First-principles data

LAK on r2SCAN geometries gives an In atom (bonded to 5 O; 2.29 Å from the defect) at an O vacancy holding one H (charge +1; as H on metal; the missing O was bonded to 2 In and 2 Zn; nearest metals Zn at 1.5 Å, In at 2.2 Å, In at 2.3 Å, Zn at 2.3 Å and Zn at 3.4 Å) in amorphous In-Ga-Zn oxide (In:Ga:Zn = 3:1:1) (remark: such values missed their lab check, which had only other elements; a learned potential made the glass) a C_Q(¹¹⁵In) of 132 MHz. HSE06 on r2SCAN geometries predicts that an In atom (bonded to 5 O; 3.63 Å from the defect) at interstitial H (charge +1; as a hydroxyl; nearest metals Ga at 2.5 Å, In at 2.6 Å, Ga at 2.6 Å, In at 2.7 Å and In at 2.8 Å) in amorphous InGaZnO_x (In/Ga/Zn molar ratio 3/2/1) (remark: such values missed their lab check, which had only other elements; a learned potential made the glass) has a C_Q(¹¹⁵In) of 315 MHz.